Calculated properties

Q: What does r2SCAN, on the structure from r2SCAN+rVV10 give for stibioclaudetite (SbAsO3)?
A: The electronic permittivity in r2SCAN is 4.28.